Simulation summary

We ran r2SCAN-L on tetragonal AlGa₆Y (space group P4/mmm) and found that its density of states N(E) averaged over approximately EF ± 0.4 eV is 0.393 states/eV per atom.

We ran r2SCAN on monoclinic ordered CuInTe₀.₅S₁.₅ (space group C2) and found that its enthalpy of mixing ΔH_mix from the I-42d end members CuInS₂ and CuInTe₂ is 28.84 meV/atom.

We ran r2SCAN+rVV10 on Hf-site vanadium in orthorhombic CrHfSi (space group Pnma) (substituted fraction x = 1/8) and found that its substitution energy is 1.1 eV.

When Ag substituting for Pt in CrPtPd6 (space group P4/mmm) (1 in 4) is calculated with PBEsol, the substitution energy is 0.0 eV.

We ran MACE-MPA-0+D3(BJ) (machine-learned potential) on monoclinic MoS₆SnW (space group Cm) and found that its GH is 31.95 GPa, its Young's modulus (Voigt–Reuss–Hill average) is 78.86 GPa and its Voigt-Reuss-Hill Poisson ratio ν_VRH is 0.234.

We ran PBEsol+DMFT on a neutral Co vacancy in cubic Co₄NbRh (space group F-43m) (24 atoms per supercell) and found that its long-time d-shell moment in the paramagnet (maximum over sites) is 0.740 μB and its highest instantaneous on-site magnetic moment of the d electrons is 1.755 μB.

We ran PET-OMAD-S (machine-learned potential) on the (110) surface plane of tetragonal HfN₃Y₂ (space group I4/mmm) (thickness t = 9.5 Å) and found that its surface energy γ is 1.1 J m-2.

We ran HSE12s on hexagonal Al₅Si (space group P-62m) and found that its density of states N(E) averaged over approximately EF ± 0.2 eV is 0.399 states/eV per atom.

We ran PBEsol on the (11-20) surface plane of rhombohedral Ag₈LaTe₆ (space group R-3) (thickness t = 7.6 Å) and found that its density of states N(E) averaged over approximately EF ± 0.2 eV is 0.345 states/eV per atom.

When cubic Be₆Mn₈O₂₄SSeSi₆ (space group P23) is calculated with PET-OMat-S (machine-learned potential) (remark: not the ground state), the GH is 42.10 GPa, the Young's modulus (Voigt–Reuss–Hill average) is 112.2 GPa, the maximum zone-centre phonon frequency ω_max of the modelled cell is 979.8 cm⁻¹, the enthalpy of mixing ΔH_mix from the P-43n end members Be₃Mn₄Si₃O₁₂S and Be₃Mn₄Si₃O₁₂Se is 0.655 meV/atom, the Voigt-Reuss-Hill Poisson ratio ν_VRH is 0.332 and the longitudinal sound velocity vl (polycrystalline) is 7.212 km s⁻¹.

When Ge substituting for As in a sheet of AsP (6.25% Ge) is calculated with HSEsol, the E_vac − E_VBM is 5.9 eV.

When a neutral Mn vacancy in cubic Mn₂Ti (space group Fd-3m) (24 atoms per supercell) is calculated with PBEsol+DMFT, the long-time d-shell moment in the paramagnet (maximum over sites) is 0.844 μB and the highest instantaneous on-site magnetic moment of the d electrons is 2.265 μB.